Calculated properties

Calculations on gaseous MoCp2Br2 (name: dibromobis(cyclopentadienyl)molybdenum) with ωB97X-D3(BJ) yield a zero-point energy of 4.771 eV. With ωB97X-D3(BJ), we obtain for gaseous Ge(dmamp)⁺ (singlet, cation of: (1-dimethylamino-2-methyl-2-propoxo)germanium) a zero-point energy of 5.519 eV. Calculations on gaseous SiF3(dmp) (name: (3-dimethylaminopropyl)trifluorosilane) with ωB97X-D3(BJ) yield a zero-point energy of 4.926 eV. With ωB97X-D3(BJ), we obtain for gaseous CHBr⁺ (doublet, cation of: bromomethylene) a zero-point energy of 0.307 eV. With ωB97X-D3(BJ), we obtain for gaseous CrOF4⁻ (doublet, anion of: tetrafluorooxochromium) a zero-point energy of 0.353 eV, a lowest harmonic wavenumber of 84 cm-1 and a highest harmonic wavenumber of 1173 cm-1. With ωB97X-D3(BJ), we obtain for gaseous SH(OMe)⁻ (doublet, anion of: hydrido(methoxo)sulfur) a zero-point energy of 1.269 eV, a lowest harmonic wavenumber of 70 cm-1 and a highest harmonic wavenumber of 2900 cm-1. Calculations on gaseous BiOCl (name: chlorooxobismuth) with ωB97X-D3(BJ) yield a zero-point energy of 0.085 eV. Calculations on gaseous Ir(EtCp)(CO)2⁻ (doublet, anion of: dicarbonyl(ethylcyclopentadienyl)iridium) with ωB97X-D3(BJ) yield a zero-point energy of 4.198 eV. Calculations on gaseous YH(OEt)2 (name: diethoxohydridoyttrium) with ωB97X-D3(BJ) yield a zero-point energy of 3.927 eV. With ωB97X-D3(BJ), we obtain for gaseous Se(iPr) (name: isopropylselenium) a zero-point energy of 2.557 eV. Calculations on gaseous Al(SH)2 (name: bis(sulfanyl)aluminium) with ωB97X-D3(BJ) yield a zero-point energy of 0.521 eV, a lowest harmonic wavenumber of 127 cm-1 and a highest harmonic wavenumber of 2752 cm-1. Calculations on gaseous Rh(O2CH)2⁻ (singlet, anion of: bis(formato)rhodium) with ωB97X-D3(BJ) yield a zero-point energy of 1.269 eV.